formula; symmetry; case; theory; remark; classical hole trapping barrier from configuration-coordinate potential energy curves, defect charge -1 before capture [eV]; Marcus barrier for hole capture in charge state -1 [eV]
ordered Hf0.5Zr0.5O2; #7; substitutional Sc on the Hf site (Sc_Hf), net spin 1 μB at charge 0 and 0 μB at charge -1; HISS; "the same atoms are lower as another defect; the host also self-traps holes; such barriers missed their lab check, and real ones can be far lower"; 0.00; 0.00